Q: What does LAK on r²SCAN geometries give for an O atom (bonded to 2 In and 1 Ga; 2.89 Å from the defect) at an O vacancy with one H 2.1 Å away (charge -1; as H on metal; the missing O was bonded to 3 Ga; the metals nearest to the vacant site are Ga at 1.7 Å, In at 1.7 Å, Ga at 2.7 Å, Ga at 3.3 Å and Ga at 3.4 Å) in amorphous indium-gallium oxide (1:1 In:Ga) (remark: such values missed their lab check; a learned potential made the glass; metals trap two of the electrons, and in HSE06 such forms are almost never as stable as charge +1; includes a lasting rearrangement of the glass)?
A: The nuclear quadrupole coupling constant C_Q of ¹⁷O is 5.09 MHz.